compound & symmetry & case & theory & remark & result \\
\hline
an extra Ir atom in amorphous Zr2Al2O7 & - & charge -1, mean over cells' lowest sites & r²SCAN & a learned potential made the glass & net Bader charge of Ir -0.47 e; N↑ − N↓ 0.0 Bohr magnetons \\
the reaction MoF5* → MoF4* + F* on Si-terminated Mo3Si(110) precovered with 5.9 CH3 per nm² & - & 1.35 nm² cell & optB88-vdW//rev-vdW-DF2 & the same calculation in rev-vdW-DF2 missed its lab check on clean surfaces' barriers; the surface itself rearranges; the layer rearranges into a higher form than its reference, and a lower one may exist; further bonds break past the saddle & saddle-point energy with respect to the gaseous reactant -1.77 eV; change in transition-state energy from the clean surface, with both energies relative to the gas 0.93 eV \\
a Si dangling bond (backed by two Si and one O) near the interface of HfSiO4 on Si(001) & - & 0.7 Å into the Si from interface 1, the upper (001) face of Si against HfSiO4, total charge 0, reaction: among the atoms of Si• + HCl, a step that breaks O-Hf and O-H and forms Si-H and Si-Cl & r²SCAN+rVV10 + transition-state theory with a kT/h prefactor & one path at one site in one model; a more direct path may be much lower; not checked against measurements & zero-point-corrected log10 of the reverse reaction rate in s⁻¹ at 125 °C -1.9; zero-point-corrected log10 of the reverse reaction rate in s⁻¹ at 400 °C 4.4 \\
SiMe3Cl adsorbed on bare Re(0001) & - & coverage 0.95 per nm², intact & r²SCAN+rVV10 & at best metastable, as a reacted form is lower in r2SCAN+rVV10 & E_def(surface) 0.04 eV; E_def(adsorbate) 0.05 eV; interaction energy between the deformed adsorbate and the deformed surface -0.93 eV; nonlocal vdW term of the adsorption energy -0.50 eV \\
α-cristobalite SiO2(101) with 4.9 single silanols per nm² & - & reaction O-Si(OEt)3* + H2O + H2O → O-Si(OH)(OEt)2* + EtOH + H2O (co-reactant's ligand exchange; following O-H* + Si(OEt)4 → O-Si(OEt)3* + EtOH; the grafted Si is bonded to one O of the surface), 1.63 nm² cell & transition-state theory on RPBE//r²SCAN+rVV10 & r2SCAN+rVV10 missed its lab check on barriers; a lower path may exist & log10 of the surface reaction rate constant in s⁻¹, starting from the adsorbed state, at 100 °C -11.8; log10 of the surface reaction rate constant in s⁻¹, starting from the adsorbed state, at 200 °C -6.9; log10 of the surface reaction rate constant in s⁻¹, starting from the adsorbed state, at 300 °C -3.8; log10 of the surface reaction rate constant in s⁻¹, starting from the adsorbed state, at 400 °C -1.5 \\
cubic BN (boron nitride) & No. 216 & point defect Cr_B, charge -2, spin 5/2, about Td symmetry, nucleus: Cr with 4 N at 1.88 Å, part of the defect and with the most spin & HSE06 & not checked against measurements & eQV_zz/h at the ⁵³Cr nucleus 0.00 MHz \\
(2×1) dimer reconstruction of silicon (100) bearing one chemisorbed hydrogen atom on each dimer atom & - & reaction Si-H* + B(OEt)3 → Si-B(OEt)2* + EtOH (ligand exchange on a hydrogen-ended surface), lateral cell size 1.18 nm² & HSE06-D3(BJ)//r²SCAN+rVV10 & its k-points omit Γ, so the gap may be too wide & calculated E_LUMO − E_HOMO of the thin slab before the step (surface states counted) 2.12 eV; E_HOMO (slab, vs. vacuum, before reaction) -5.50 eV; E_LUMO − E_vac of the slab before reaction -3.38 eV; calculated HOMO–LUMO gap of the thin slab at the TS (including surface states) 2.08 eV; calculated HOMO–LUMO gap of the thin slab after reaction (including surface states, any gaseous by-product removed) 2.12 eV; vacuum-aligned highest occupied eigenvalue of the slab in the final state without any gas-phase product -4.97 eV \\
adsorbate-free Cu(111) & - & Si atom (in SiH2; bonded to 2 H, and to 3 Cu of the surface) of the adsorbed product of the step SiH2Cl* → SiH2* + Cl* (earlier: SiH2Cl2 dissociates at its bond to Cl), adsorbate coverage of 1.14 per nm² & r²SCAN ΔSCF on r²SCAN+rVV10 geometries & its lab check passed, but had no case like this; the product may have lower forms & Si 2p3/2 core-level binding energy relative to E_F (calibrated against one experimental peak) 99.07 eV \\
reaction Ru(EtCp)(dmpd)* → Ru(cyclo[C(CH2CH3)CCHCHCH])(dmpd)* + H* on Ru(10-15) precovered with 5.9 CO per nm² & - & 1.69 nm² cell, dmpd: 2,4-dimethylpentadienyl & harmonic transition-state theory on optB88-vdW//rev-vdW-DF2 & the same calculation in rev-vdW-DF2 missed its lab check on clean surfaces' barriers; the barrier may be too high, as the path starts above the reactants' lowest state; any barrier to entering the layer is left out; may be too fast, as any rise to the separated fragments isn't counted & log₁₀ of the reaction probability per gas-surface collision at 300 °C, without blocking by the layer 0.0 \\
La_W in a-Ta40W35Si25 & - & sample mean, one value per site & r²SCAN & a learned potential made the glass & net Bader charge of La 0.65 e; Bader volume of La 18.8 Å^3; on-site magnetic moment of La 0 Bohr magnetons; first-neighbour distance of the La atom 2.63 Å \\
the reaction N(CH3)2* → CH3NCH2* + H* on Ni/Si-terminated NiSi(010) (axes b < a < c) & - & - & optB88-vdW//rev-vdW-DF2 & not checked against measurements & surface reaction energy ΔE, each adsorbate in its own cell -0.45 eV \\
metal-ferroelectric-metal stack of (111)-oriented Pca2_1 Hf0.5Zr0.5O2 and Ir(111) electrodes at zero bias & - & 6 cation planes thick, ordered alloy, fcc Ir strained to fit the film, abrupt single-domain model, polarization counted from cubic fluorite, with 1/2 O removed and 1/2 N added for each outermost cation at its top interface, polarized toward the top interface, planes counted from the interface that the polarization points away from & r²SCAN+rVV10 & not checked against measurements & out-of-plane polar offset Δz(cation–anion) at cation plane 1 0.11 Å; out-of-plane polar offset Δz(cation–anion) at cation plane 2 0.16 Å; out-of-plane polar offset Δz(cation–anion) at cation plane 3 0.15 Å; out-of-plane polar offset Δz(cation–anion) at cation plane 4 0.15 Å; out-of-plane polar offset Δz(cation–anion) at cation plane 5 0.16 Å \\
unsupported (-111) nanosheet comprising 6 cationic layers of m-Hf0.5Zr0.5O2 (P21/c) & - & Hf/Zr alternating planes, non-passivated, 1 Ba_Hf and 1 V_O in each 44 Å² cell, dopants placed in the outermost cation layer & r²SCAN+rVV10 & not checked against measurements & layer-resolved mean bond-vector change on doping, cation layer 1 from the dopant side 0.55 Å; layer-resolved mean bond-vector change on doping, cation layer 2 from the dopant side 0.08 Å; layer-resolved mean bond-vector change on doping, cation layer 3 from the dopant side 0.02 Å; layer-resolved mean bond-vector change on doping, cation layer 4 from the dopant side 0.01 Å; layer-resolved mean bond-vector change on doping, cation layer 5 from the dopant side 0.00 Å; layer-resolved mean bond-vector change on doping, cation layer 6 from the dopant side 0.00 Å \\
Si0.5Ge0.5(100)-(2×1), with one H on each dimer atom, then modified (added HCl: 4.9 per nm²) & - & recoil ejection of H from the surface, kick along the outward normal to the H atom, which has 1 H-Ge bond to the surface and lies 1.98 Å below the highest atom, 1.22 nm² cell at 0 K, one trajectory after a recoil of 3.443 eV & r²SCAN molecular dynamics & - & net upward shift of the hydrogen atom 2.22 fs into the trajectory 0.53 Å; net upward shift of the hydrogen atom 5.2 fs into the trajectory 1.05 Å; net upward shift of the hydrogen atom 9.7 fs into the trajectory 1.54 Å; net upward shift of the hydrogen atom 15.96 fs into the trajectory 2.02 Å; net upward shift of the hydrogen atom 25.19 fs into the trajectory 2.58 Å; net upward shift of the hydrogen atom 33.93 fs into the trajectory 3.08 Å \\
C2H2 on Al-terminated ZrAl3(110) with the ZrAl₃-type (D0₂₃) structure & - & - & rev-vdW-DF2 & - & ΔE_ZPE,ads 0.08 eV; net charge of the adsorbed species by Bader analysis -2.15 e; ΔΦ upon adsorption (1 adsorbate per 1.47 nm²) -0.15 eV; top harmonic vibrational frequency of the adsorbed species 2969 cm⁻¹ \\
amorphous Ga-Zn oxide (Ga:Zn = 1:1) & - & O atom (neighbours Ga at 1.85 Å (which has 4 O), Zn at 1.89 Å (4 O), Zn at 1.98 Å (4 O), Ga at 2.17 Å (5 O); 2.5 Å from the defect) at interstitial H (charge -1; as H on metal; nearest metals Ga at 1.6 Å, Zn at 2.2 Å, Ga at 2.5 Å, Zn at 2.9 Å and Zn at 3.0 Å) & LAK ΔSCF on r²SCAN geometries & not checked against measurements; a learned potential made the glass; usually not the lowest form at this charge; without the cell's charged background, about 0.2 eV higher per unit of positive charge & O 1s chemical shift in binding energy, referenced to the average of all O sites in the defect-free film 0.45 eV \\
a-Si2N2O slab carrying 1.7 NH2, 3.4 OH and 3.4 NH per nm² of surface & - & etch step (*O)SiF3 + HF(g) + HF(g) → *OH + HF(g) + SiF4(g) (HF breaking the last Si-O back bond, with a second HF as the proton's relay; once the site has reacted with 2 HF; the site also has a dative bond to *NH2), at the Si coordinated before reaction to three F (1.64, 1.64, 1.67 Å), one N (1.75 Å) and one O (1.77 Å), the 1.77 Å bond breaking, 1.18 nm² cell & r²SCAN+rVV10 & this method missed its lab check on barriers; a higher saddle may lie on the way; its edge-sharing tetrahedra may be unusually reactive; one patch of a glass that a learned potential made; one site of one small amorphous model; the by-product is still bonded; the reference surface relaxed to a lower form; the relay never takes the proton; the surface is metastable, as it has a lower form & reverse barrier from the adsorbed products 1.43 eV \\
wurtzite aluminum nitride & No. 186 & point defect Zn_Al, net charge -1 e & PBEsol (partly with r²SCAN force constants) + T-matrix & not checked against measurements; the defect's scattering is probably a little low; a charged defect's resonance can depend on the cell's size & lowest frequency of resonant phonon scattering, identified from phase shifts, sharp or broad 4.8 THz \\
zincblende gallium phosphide & - & point defect Ga_i, μ_tot(q = +2) = 1 μB, μ_tot(q = +1) = 0 μB, q = +1 in a metastable atomic configuration & DD-r²SCAN & - & ΔQ (+2/+1) 0.82 amu^½ Å; peak atomic displacement for the +2/+1 charge-state pair 0.04 Å \\
wurtzite ZnO & P63mc & Au on Zn's site, charge +1, Au relaxed off the site, no free-carrier scattering, 1e20 defects/cm³, 300 K, relaxation-time approximation & r²SCAN + T-matrix and Boltzmann transport & this method missed its lab check on dopants that give free carriers; the defect's scattering is probably a little low; sensitive to a small gap between the defect's levels & phonon frequency at 50% cumulative lattice thermal conductivity 2.4 THz; MFP at the 50% point of the phonon thermal conductivity accumulation function 37 nm \\
wurtzite-phase Al0.67Sc0.33N (0001) layer between two grounded Ti-terminated TiN (111) contacts & - & 8 cation planes thick, ordered alloy with zigzag chains of the rarer cation, rock-salt TiN strained to fit the film, abrupt single-domain model, with Hf in place of all the outermost cations at its top interface, polarized toward the top interface, at the interface that the polarization points away from & r²SCAN+rVV10 & not checked against measurements; the electrode is strained by up to 5.6% & areal density of Sc(film)–Ti(electrode) contacts 14.5 per nm²; shortest distance from a film scandium atom to an electrode titanium atom 2.68 Å; average Sc(film)–Ti(electrode) contact distance 3.18 Å \\
Co at the coincidence-site interface formed by joining Ir(111) to Ti(0001) & - & 1 solute per 1.02 nm², 16:13 surface unit cell match, twist angle 13.9°, Ti strain 2.7% and 2.7% & r²SCAN & this method missed its lab check; an idealized interface, with no sites tried inside the Ti; the interface's composition is only metastable; a lower structure may exist; the conductor would break within itself first & Rice-Wang change in cleavage work per impurity atom (negative when embrittling), impurity left on the Ti side of the cleaved interface 0.24 eV; work of separation with solute minus that without, per area (solute on the Ti side of the fracture) 0.04 J/m² \\
WO3 & P21/c & interstitial Ar & r²SCAN & - & Bader charge on Ar for defect charge state q = 0 -0.02 e \\
Sr- and W-codoped o-HfO2 (Pca2₁), Sr at 3.12% and W at 3.12% of the cation sublattice & - & zero pressure, single Hf30SrWO64 SQS realization, uniform (no nucleation or domain walls) switching through the tetragonal phase & r²SCAN & not checked against measurements; the tetragonal structure is distorted & reaction energy of polarization switching, E_final − E_initial, without dopant rearrangement -6.4 meV per formula unit; ferroelectric polarization P_s along c, half of the total reversal 2P_s 50.5 μC cm⁻² \\